DFT results

meridianiite (MgSO4·11H2O) | r2SCAN+rVV10 | electron DOS mass m_de 0.55 m_0 | N_C (300 K) 1e+19 cm⁻³ | splitting between the lowest and second-lowest conduction bands 0.29 eV | density of states effective mass of holes 20 m_0 | N_v at room temperature 2.3e+21 cm⁻³ | ΔE(VB1–VB2) 0.01 eV
NaCa2PbCl8 (space group P2/m) | r2SCAN+rVV10 | electron DOS mass m_de 7.2 m_0 | N_C (300 K) 4.8e+20 cm⁻³ | separation between the lowest conduction band and the next one of the same spin 4.54 eV | hole effective mass m_p* 5.9 m_0 | density of states effective mass of holes 6.7 m_0 | N_v at room temperature 4.3e+20 cm⁻³
rhombohedral LiBa3SbO6 (space group R-3c) | r2SCAN | electron DOS mass m_de 0.48 m_0 | N_C (300 K) 8.3e+18 cm⁻³ | splitting between the lowest and second-lowest conduction bands 0.57 eV | hole effective mass m_p* 2.9 m_0 | density of states effective mass of holes 6.0 m_0 | N_v at room temperature 3.7e+20 cm⁻³
trigonal La3Al2RhO9 (space group P-3m1) | r2SCAN | electron DOS mass m_de 3.1 m_0 | N_C (300 K) 1.4e+20 cm⁻³ | splitting between the lowest and second-lowest conduction bands 0.00 eV | hole effective mass m_p* 3.1 m_0 | density of states effective mass of holes 12 m_0 | N_v at room temperature 9.9e+20 cm⁻³
Li2FeSiO4 (space group P21/c) | r2SCAN+U | electron DOS mass m_de 0.74 m_0 | N_C (300 K) 1.6e+19 cm⁻³ | separation between the lowest conduction band and the next one of the same spin 0.33 eV | density of states effective mass of holes 27 m_0 | N_v at room temperature 3.5e+21 cm⁻³ | ΔE to next VB (same spin) 0.00 eV
tavorite-type iron(III) sulfate fluoride (space group P-1) | r2SCAN+U | electron DOS mass m_de 20 m_0 | N_C (300 K) 2.3e+21 cm⁻³ | separation between the lowest conduction band and the next one of the same spin 0.00 eV | hole effective mass m_p* 4.6 m_0 | density of states effective mass of holes 4.5 m_0 | N_v at room temperature 2.4e+20 cm⁻³
triclinic Lu11Y5O24 (space group P1) | r2SCAN | electron DOS mass m_de 0.48 m_0 | N_C (300 K) 8.3e+18 cm⁻³ | splitting between the lowest and second-lowest conduction bands 0.75 eV | hole effective mass m_p* 4.8 m_0 | density of states effective mass of holes 6.4 m_0 | N_v at room temperature 4.1e+20 cm⁻³
tetragonal CoFeAlS4 (space group P4_122) | r2SCAN | electron DOS mass m_de 4.8 m_0 | N_C (300 K) 2.7e+20 cm⁻³ | separation between the lowest conduction band and the next one of the same spin 0.00 eV | hole effective mass m_p* 6.7 m_0 | density of states effective mass of holes 7.4 m_0 | N_v at room temperature 5e+20 cm⁻³
orthorhombic indium sesquitelluride (space group Imm2) | r2SCAN+rVV10 | electron DOS mass m_de 0.12 m_0 | N_C (300 K) 1e+18 cm⁻³ | splitting between the lowest and second-lowest conduction bands 1.41 eV | hole effective mass m_p* 0.63 m_0 | density of states effective mass of holes 1.3 m_0 | N_v at room temperature 3.7e+19 cm⁻³ [lab value: In2Te3 (F-43m): hole mass 1.23 m_e (300 K)]
cubic Sr2NbWO6 (space group Fm-3m) | r2SCAN+U | electron DOS mass m_de 1.5 m_0 | N_C (300 K) 4.7e+19 cm⁻³ | separation between the lowest conduction band and the next one of the same spin 0.74 eV | hole effective mass m_p* 1.4 m_0 | density of states effective mass of holes 2.9 m_0 | N_v at room temperature 1.2e+20 cm⁻³
La3ScS6 (space group Pnnm) | r2SCAN | electron DOS mass m_de 0.56 m_0 | N_C (300 K) 1e+19 cm⁻³ | splitting between the lowest and second-lowest conduction bands 0.20 eV | hole effective mass m_p* 0.66 m_0 | density of states effective mass of holes 0.74 m_0 | N_v at room temperature 1.6e+19 cm⁻³
orthorhombic RbGe2SiP3 (space group Pmc2_1) | r2SCAN+rVV10 | electron DOS mass m_de 0.46 m_0 | N_C (300 K) 7.9e+18 cm⁻³ | splitting between the lowest and second-lowest conduction bands 0.92 eV | hole effective mass m_p* 1.2 m_0 | density of states effective mass of holes 2.3 m_0 | N_v at room temperature 8.7e+19 cm⁻³